Simulation summary

- ZrTi₂C (No. 12): LAK average DOS within approximately ±0.4 eV of the Fermi level 0.789 states/eV per atom
- vanadium diboride (No. 194): DFT-HSE06 average DOS within approximately ±0.4 eV of the Fermi level 0.155 states/eV per atom
- Lu₂HfIr₃Co₃In₃ (No. 44): rev-vdW-DF2 (remark: not the ground state) average DOS within approximately ±0.4 eV of the Fermi level 0.521 states/eV per atom, electron spin polarization in an energy window around E_F 15.57 %, highest spin moment of any atom 0.622 μB
- Zr₈LiPdAg₂ (No. 139), shear strain of +1.5% between the [100] and [001] directions: DFT-PBEsol average DOS within approximately ±0.4 eV of the Fermi level 0.746 states/eV per atom, strain energy per atom 0.900 meV atom⁻¹, shear component of the stress tensor 0.959 GPa
- SnGe₅ (No. 8): DFT-PBEsol average DOS within approximately ±0.4 eV of the Fermi level 0.086 states/eV per atom
- InGa₅NPBi₄ (No. 25): optB88-vdW average DOS within approximately ±0.4 eV of the Fermi level 0.151 states/eV per atom
- YAuAgAl (Imm2): DFT-HSE06 average DOS within approximately ±0.4 eV of the Fermi level 0.319 states/eV per atom
- Sr2CuPdAl6 (Amm2): HSE03 average DOS within approximately ±0.4 eV of the Fermi level 0.360 states/eV per atom, highest Γ-point phonon frequency of the simulation cell 311.0 cm-1
- TaNiCo₃Cu (No. 160): DFT-r2SCAN average DOS within approximately ±0.4 eV of the Fermi level 0.831 states/eV per atom, electron spin polarization in an energy window around E_F -43.56 %, highest Γ-point phonon frequency of the simulation cell 423.3 cm-1, highest spin moment of any atom 1.635 μB, excess enthalpy over a mechanical mixture of F4̄3m TaNiCu₄ and F4̄3m TaNiCo₄ 28.70 meV atom⁻¹
- ordered Sr₁.₇₅Ca₀.₂₅P (No. 160): r²SCAN+SOC average DOS within approximately ±0.4 eV of the Fermi level 0.449 states/eV per atom
- MnFe₇N₂ (No. 139): MS-B86bl average DOS within approximately ±0.4 eV of the Fermi level 0.708 states/eV per atom, electron spin polarization in an energy window around E_F -60.08 %, highest spin moment of any atom 3.083 μB
- LuAl (No. 221): DFT-HSE06 average DOS within approximately ±0.4 eV of the Fermi level 0.362 states/eV per atom, highest Γ-point phonon frequency of the simulation cell 265.7 cm-1
- HfPtNiZn (No. 44): DFT-PBEsol average DOS within approximately ±0.4 eV of the Fermi level 0.589 states/eV per atom
- PtCu5 (P2/m): DFT-PBEsol average DOS within approximately ±0.4 eV of the Fermi level 0.328 states/eV per atom
- Ca2AgAuP2 (C2/m): r²SCAN+D4 average DOS within approximately ±0.4 eV of the Fermi level 0.118 states/eV per atom
- ordered CaMgAu₂Al₀.₅Ga₀.₅ (No. 21): AM05 average DOS within approximately ±0.4 eV of the Fermi level 0.451 states/eV per atom
- WAl (No. 221): MS1 average DOS within approximately ±0.4 eV of the Fermi level 1.070 states/eV per atom, direction-averaged ω_p 7.774 eV, orientation-averaged ρλ product 5.064 10⁻¹⁶ Ω m², relative energy vs. the P4/nmm polymorph 447.4 meV atom⁻¹
- ScCo₂BSi (No. 42): BEEF-vdW average DOS within approximately ±0.4 eV of the Fermi level 0.502 states/eV per atom
- ordered Sc₂Hf₀.₅Ti₀.₅In₃ (No. 139): DFT-PBEsol (remark: doubtful: two programs disagree under PBEsol) average DOS within approximately ±0.4 eV of the Fermi level 0.766 states/eV per atom, highest spin moment of any atom 0.367 μB
- RuAl₅ (No. 140), keeping the CoAl₅ lattice: WC average DOS within approximately ±0.4 eV of the Fermi level 0.415 states/eV per atom
- Ti₂ZnSn (No. 12): SG4 average DOS within approximately ±0.4 eV of the Fermi level 0.805 states/eV per atom
- Ti2RuSi2 (C2/m): DFT-r2SCAN (remark: doubtful: the average over energy may be far from the value at the Fermi level itself, and can even change the other way) average DOS within approximately ±0.4 eV of the Fermi level 0.664 states/eV per atom
- Mg₂Ni₃PdAl₂ (No. 107): DFT-r2SCAN average DOS within approximately ±0.4 eV of the Fermi level 0.450 states/eV per atom, highest Γ-point phonon frequency of the simulation cell 354.1 cm-1, excess enthalpy over a mechanical mixture of P4/mmm MgNi₂Al and P4/mmm MgPd₂Al 13.04 meV atom⁻¹
- Cu₃Zr₂TiN₆ (No. 12): TASK average DOS within approximately ±0.4 eV of the Fermi level 0.595 states/eV per atom